Simulation summary

Formula  System  Functional  Remark  ¹⁷O quadrupolar coupling constant C_Q [MHz]  Electric-field-gradient (EFG) asymmetry η
underdense amorphous InGaZnO4 of density 5.24 g/cm³  O atom (neighbours Ga at 1.81 Å (which has 4 O), Zn at 1.93 Å (5 O), In at 2.20 Å (4 O); 2.78 Å from the defect) at interstitial H (charge -1; as H on metal; nearest metals In at 1.8 Å, In at 2.8 Å, Ga at 3.0 Å, Zn at 3.2 Å and In at 3.3 Å)  r2SCAN meta-GGA  such values missed their lab check; a learned potential made the glass; usually not the lowest form at this charge; includes a lasting rearrangement of the glass  4.27  0.78